Simulation summary

| Compound | Symmetry | Method | Remark | Result |
|---|---|---|---|---|
| trigonal ordered Ti0.25Zr0.75S0.25Se1.75 | P3m1 | r²SCAN+D3(BJ) | - | density 5.169 g/cm3; mean nearest-neighbour (NN) spacing 2.635 Å; cell parameter a 3.717 Å; lattice constant c 24.34 Å; ⟨d⟩ from the Zr site to its 6 NNs 2.658 Å |
| monoclinic ordered Mg0.5Zn0.5SnTe2 | P2/m | PBEsol | - | density 6.303 g/cm3; mean nearest-neighbour (NN) spacing 2.954 Å; cell parameter a 7.307 Å; lattice parameter b 4.287 Å; lattice constant c 7.458 Å; β (conventional cell) 109.2 ° |
| HfWSnS6 | Cm | rev-vdW-DF2 | - | density 5.802 g/cm3; mean nearest-neighbour (NN) spacing 2.461 Å; cell parameter a 13.03 Å; lattice parameter b 3.506 Å; lattice constant c 8.672 Å; β (conventional cell) 103.3 ° |
| rhombohedral Sn3CdS2Se2 | R-3m | r²SCAN | - | density 5.773 g/cm3; mean nearest-neighbour (NN) spacing 2.896 Å; cell parameter a 4.133 Å; lattice constant c 40.29 Å; ⟨d⟩ from the Sn site to its 6 NNs 2.960 Å |
| tetragonal Mn3SiTe4 | I-42m | PBEsol | not the ground state | density 5.100 g/cm3; mean nearest-neighbour (NN) spacing 2.635 Å; cell parameter a 6.139 Å; lattice constant c 12.15 Å; ⟨d⟩ from the Mn site to its 4 NNs 2.659 Å |
| rhombohedral HgSc4As4Se | R3m | r²SCAN | - | density 4.409 g/cm3; mean nearest-neighbour (NN) spacing 2.611 Å; cell parameter a 4.340 Å; lattice constant c 52.57 Å; ⟨d⟩ from the Sc site to its 4 NNs 2.636 Å |
| orthorhombic Ag2CdZrSSe3 | Amm2 | r²SCAN | - | density 5.236 g/cm3; mean nearest-neighbour (NN) spacing 2.517 Å; cell parameter a 8.515 Å; lattice parameter b 8.368 Å; lattice constant c 12.25 Å; ⟨d⟩ from the Zr site to its 4 NNs 2.539 Å |
| tetragonal Ru5CuGa4 | P4/mmm | PBEsol | - | density 10.62 g/cm3; mean nearest-neighbour (NN) spacing 2.579 Å; cell parameter a 2.989 Å; lattice constant c 14.84 Å; avg. 1NN shell distance (Ru site) 2.676 Å |
| hexagonal Zr3Ti3Sn2Pb | P-62m | r²SCAN | - | density 7.536 g/cm3; mean nearest-neighbour (NN) spacing 2.851 Å; cell parameter a 7.533 Å; lattice constant c 3.864 Å; ⟨d⟩ from the Pb site to its 9 NNs 2.859 Å |
| orthorhombic BaYGe2 | Cmcm | PBEsol | - | density 5.764 g/cm3; mean nearest-neighbour (NN) spacing 2.874 Å; cell parameter a 4.379 Å; lattice parameter b 14.95 Å; lattice constant c 6.539 Å; ⟨d⟩ from the Y site to its 8 NNs 3.077 Å |
| hexagonal RbIrS2 | P63/mmc | r²SCAN | - | density 6.738 g/cm3; mean nearest-neighbour (NN) spacing 2.619 Å; cell parameter a 3.726 Å; lattice constant c 14.01 Å; ⟨d⟩ from the Rb site to its 6 NNs 3.220 Å |
| trigonal ordered Mg0.5Zn0.5Se0.875Te0.125 | P3m1 | r²SCAN | - | density 4.270 g/cm3; mean nearest-neighbour (NN) spacing 2.508 Å; cell parameter a 4.135 Å; lattice constant c 27.29 Å; ⟨d⟩ from the Mg site to its 4 NNs 2.592 Å |